Formula & Symmetry & Case & Functional & Remark & Result \\
\hline
single Cl atom on free-standing graphene with a divacancy whose 4 edge carbons are substituted by N & - & - & rev-vdW-DF2 on r²SCAN+rVV10 geometries & r2SCAN+rVV10 missed the one such barrier measured; partly strain, at r2SCAN+rVV10's lattice constant & transition-state energy ETS for penetration (isolated-atom reference) 1.73 eV; through-sheet TS energy relative to ½ Cl2 3.14 eV; ETS for crossing the sheet vs an adatom on the pristine sheet 2.79 eV \\
amorphous indium gallium zinc oxide (In:Ga:Zn = 5:1:3 in atomic ratio) with interstitial chlorine & - & Fermi level at the conduction band edge, relative to ½Cl2 & HSE06 (relaxed in HSE06) & a learned potential made the glass; not checked against measurements & formation energy standard deviation among defect sites, charge -1 0.60 eV \\
bare β-Ga2O3 (010) surface & - & surface O atom (bonded to 3 Ga, and to Al of the adsorbate; 0.1 Å above the adsorbate-free surface's top heavy atom) beside reacted AlMe2(OiPr) (split into C4H10AlO (on Ga and O) and CH3 (on Ga)), surface coverage 0.73 nm⁻² & PBEsol ΔSCF on r²SCAN+rVV10 geometries & its lab check passed, but had no case like this; the surface is metastable, as it has a lower form; other products may be lower & EB(O 1s) (adsorbate-free surface E_vac = 0, calibrated to one experimental line) 536.53 eV; O 1s CLS relative to the substrate component 0.10 eV \\
ZnMe2 adsorbed on bare monoclinic HfO2(-111) & - & coverage 0.76 per nm², intact & rev-vdW-DF2//r²SCAN+rVV10 & not checked against measurements & adsorption energy (negative if bound) -0.78 eV \\
Si3Ti5 & P63/mcm & Os_i defect & RPBE on r²SCAN geometries & not checked against measurements; a lower, disordered structure isn't counted & Os defect formation energy (reference: elemental bulk Os) 1.79 eV \\
α-cristobalite SiO2(101) with 4.9 single silanols per nm² & - & reaction O-Ni(dmap)* + H2O → O-Ni(OH)* + Hdmap (co-reactant's ligand exchange; following O-H* + Ni(dmap)2 → O-Ni(dmap)* + Hdmap; the grafted Ni is bonded to one O of the surface; dmap = 1-dimethylamino-2-propoxo), 1.63 nm² cell & transition-state theory on HSE06-D3(BJ)//r²SCAN+rVV10 & r2SCAN+rVV10 missed its lab check on barriers; a higher saddle may lie on the way; the products lie above the transition state; the reference surface isn't in its lowest form; the reference surface relaxed to a lower form & base-10 logarithm of the per-site rate (s⁻¹, per free site) of barrier crossing from the gas at 1 Torr and 100 °C 4.9; base-10 logarithm of the per-site rate (s⁻¹, per free site) of barrier crossing from the gas at 1 Torr and 200 °C 4.2; base-10 logarithm of the per-site rate (s⁻¹, per free site) of barrier crossing from the gas at 1 Torr and 300 °C 3.8; base-10 logarithm of the per-site rate (s⁻¹, per free site) of barrier crossing from the gas at 1 Torr and 400 °C 3.5; log10 of the surface reaction rate constant in s⁻¹, starting from the adsorbed state, at 100 °C 6.4; log10 of the surface reaction rate constant in s⁻¹, starting from the adsorbed state, at 200 °C 7.7 \\
non-crystalline In–Ga–Zn oxide with [In]:[Ga]:[Zn] = 1:3:2 & - & O atom (neighbours Ga at 1.88 Å (which has 5 O), Ga at 1.92 Å (5 O), Ga at 1.93 Å (5 O), In at 2.39 Å (6 O)), defect-free, melt-quenched sample 8, broadened by 1 eV, energy scale aligned to the experimental peak of ZnO & LAK with a full core hole on r²SCAN geometries & not checked against measurements; a learned potential made the glass & X-ray absorption cross-section σ at O K-edge peak 1 of 3 1.19 Mb; O K-edge absorption cross section at the 2nd of 3 peaks 0.63 Mb; O K-edge NEXAFS cross section at the 3rd of 3 maxima 0.83 Mb \\
diamond cubic Si & Fd-3m & Bi_Si-Cl_i pair, overall spin moment 1 μB when the defect charge is +1, 0 μB when it is 0 & DD-r²SCAN & it has rearranged away from the named sites; one charge is never the lowest (negative U); the pair isn't bound at some charges; such barriers missed their lab check, and real ones can be far lower & Marcus activation energy for electron capture by the defect in charge state +1 0.64 eV \\
clean (110)-oriented GaAs surface & - & C atom (bonded to H and 2 C, and to Ga of the surface) of intact adsorbed Pt(MeCp)Me3, surface coverage 0.74 nm⁻² & HSE06 ΔSCF on r²SCAN+rVV10 geometries & its lab check passed, but had no case like this; partly dissociated, with a bond stretched by over 18% & EB(C 1s) (adsorbate-free surface E_vac = 0, calibrated to one experimental line) 288.97 eV \\
the reaction HCOOH* → HCO* + OH* on Ru(10-15) precovered with 1.8 (EtCp) per nm² & - & 1.69 nm² cell & harmonic transition-state theory on RPBE//rev-vdW-DF2 & - & log10 kb (s⁻¹ per site, unit coverages) at 300 °C 2.0 \\
β-Si3N4(0001) with 6.0 NH2 and 6.0 NH per nm² & - & band of the skeletal bend at C bonded to three C and Hf (mixed with the skeletal bend at CH bonded to two C and Hf; the lower in wavenumber of 2 such; 4 modes per cell) at the reacting site after the step N-H* + Hf(MeCp)2Me(OMe) → N-Hf(MeCp)2(OMe)* + CH4, 1.5 nm² cell & PBEsol & not checked against measurements; the product may have lower forms; less sure, as it couples to atoms that were held & per-cell infrared absorption intensity for light polarized normal to the surface 2.1 km/mol \\
non-crystalline In–Ga–Zn oxide with [In]:[Ga]:[Zn] = 3:1:1 & - & H atom (neighbours Zn at 1.66 Å (which has 4 O), In at 2.15 Å (5 O), In at 2.36 Å (5 O); nearest O at 2.42 and 2.47 Å) at an O vacancy with one H 2.9 Å away (charge 0; as H on metal; the missing O was bonded to 2 In, 1 Ga and 1 Zn; the metals nearest to the vacant site are Ga at 1.6 Å, In at 2.2 Å, In at 2.3 Å, Zn at 2.4 Å and Ga at 3.2 Å) & HSE06 on r²SCAN geometries & not checked against measurements; a learned potential made the glass; the structure isn't a minimum in HSE06; it may ionize in a larger cell; this form is never the stable one in HSE06 & ¹H a_iso 47.4 MHz; principal ¹H hyperfine coupling constant of least magnitude 45.7 MHz; ¹H HFCC (intermediate-magnitude principal component) 46.0 MHz; largest-magnitude principal value of the ¹H hyperfine tensor 50.5 MHz \\
Si-O bond of Si(OH)2-O in the Si(OH)2O(SiH2O)3 ring broken by aqueous H2PO4⁻, as a cluster model of SiO2 & - & 3 added explicit waters, c(etchant) = 1 mol/L, associative path instead of the lowest path located & LC-ωPBE-D3(BJ)/SMD//B3LYP-D4 & this method missed its lab check & Gibbs free energy of activation ΔG‡ at 25 °C for the greatest climb from the reactants or any previously reached minimum 67.2 kJ mol⁻¹ \\
glassy Al2SiO5 & - & one Ne atom, lowest-energy interstitial site of one cell, centre 2.59 Å from the nearest pristine host atom, shortest contact with the host Ne···O 2.64 Å & r²SCAN+rVV10 & not checked against measurements; a learned potential made the glass & incorporation energy E_inc (free-gas reference, negative means bound) -0.06 eV; E_sol(with ZPE) − E_sol(without ZPE) 0.02 eV \\
diffusion of H toward the bulk at the Al/Ru-terminated RuAl(110) surface & - & weakest-bound adatom at 10.5 H/nm² coverage (8 per cell), other adatoms staying on the surface, most stable site within 2.15 Å of the surface → most stable site at 2.15–4.3 Å depth, tunneling neglected & BEEF-vdW + harmonic transition-state theory on rescaled rev-vdW-DF2 geometries and vibrations & not checked against measurements & lg(k/s⁻¹) at 200 °C 12.2; lg(k/s⁻¹) at 300 °C 12.4; lg(k/s⁻¹) at 400 °C 12.5 \\
an O vacancy near the interface of orthorhombic HfO2(100) on amorphous SiO2 & - & 5.8 Å into the orthorhombic HfO2 from interface 1, total charge 0, reaction: among the atoms of the O vacancy + H2, a step that breaks Hf-H and forms Hf-H and Hf-H & r2SCAN & one path at one site in one model; a more direct path may be much lower; the start was held apart, and is no minimum; a doubtful saddle; no saddle lies above both ends; only H's modes are counted; not checked against measurements & zero-point vibrational energy (ZPVE) correction to the forward barrier height, with H 0.000 eV; ZPE correction to Ea,fwd with D in place of H 0.000 eV; ZPE correction to the reverse activation energy (H) -0.027 eV; zero-point vibrational energy correction to the reverse activation barrier, deuterium isotope -0.019 eV; ΔE_ZPE (reaction, H) 0.027 eV; zero-point energy correction to the reaction energy, with deuterium 0.019 eV \\
F substituting for one Al atom at a depth of 2.9 Å in Al-terminated NiAl(100) & - & F does not stay on-site when relaxed & rev-vdW-DF2 & this method missed its lab check on pure metals & E_segr from a like site at 5.7 Å depth to this site (negative if exothermic) -1.11 eV \\
MoN & Pnma & migration of the Br interstitial, Br sitting on an N site, N displaced, lowest-diffusivity direction, parallel to [001] & PBEsol + harmonic transition-state theory on rescaled r²SCAN geometries and vibrations & not checked against measurements; the small cell strains the interstitial, raising its energy; the small cell strains the saddle, raising its energy; the barrier along one axis is at rougher settings; one hop wasn't confirmed by a DFT saddle, so a barrier may be higher; a lower path may have been missed; most of the impurity would be trapped at vacancies, so a measured diffusivity would be lower & log10 diffusivity (m²/s, T = 100 °C) -76.0; log10 diffusivity (m²/s, T = 400 °C) -45.0; log10 diffusivity (m²/s, T = 800 °C) -30.6; Arrhenius activation energy Ea of diffusion at 400 °C 5.15 eV; log10 of the diffusion pre-exponential factor D0 (m²/s) at 400 °C -6.4 \\
Ge impurity at the Σ5 (210)[001] symmetric tilt grain boundary in face-centered cubic Rh & - & area per solute atom of 0.81 nm² & RPBE & the same calculation in r2SCAN missed its lab check & E_seg at the most favorable segregation site, relative to a substitutional site in bulk Rh (negative if bound) -0.78 eV \\
an extra Cd atom in amorphous Si3N4 & - & Fermi level at mid-gap & PBEsol on r²SCAN geometries & not checked against measurements; a learned potential made the glass; no lower charge was tried; the guest binds to a flaw of the glass in some cells & stable charge state q 0.00 e \\
the gas-phase protolysis In(CH3)I2 + HI → InI3 + CH4 & - & - & CCSD(T)//ωB97X-D3(BJ) & the same calculation in ωB97M-V missed its lab check on activation energies; its basis overbinds saddles with such heavy atoms, so the barrier is probably too low & ΔH‡ (298 K, singlet path, vs. separated reactants) 43.5 kJ mol⁻¹ \\
Ge(110), with one H on each top Ge atom & - & etch step (*Ge)(*GeH)2Ge• + Cl2(g) → (*Ge)(*GeH)2GeCl + Cl(g) (the dangling bond taking Cl from Cl2), 1.36 nm² cell & HSE06-D3(BJ)//r²SCAN+rVV10 with a ωB97M-V cluster correction & not checked against measurements; other bonds change too; without the halogen atom's spin-orbit coupling & overall reaction energy (isolated reactants to isolated products) -1.30 eV; reaction energy from separated reactants to adsorbed products -2.77 eV \\
Si–O bond cleavage in Si(OH)2F-OSiH3 (a cluster model of SiO2) by HF2⁻ in aqueous solution & - & associative attack at 1 molar etchant, with 4 more water molecules included explicitly & r²SCAN-D4/SMD//B3LYP-D4 & this method missed its lab check; in ωB97M-V/SMD it lies below a neighboring minimum, so is no barrier from that side & ΔG of TS2 vs. separated reactants (H transfer, 25 °C) 19.7 kJ mol⁻¹ \\
gas-phase ion-pair formation e⁻ + SnMe2(OMe)2 → SnMe2(OMe)⁺ + OCH3⁻ + e⁻ & - & - & CCSD(T)//ωB97X-D3(BJ) & not checked against measurements & 0 K thermochemical threshold energy 8.58 eV \\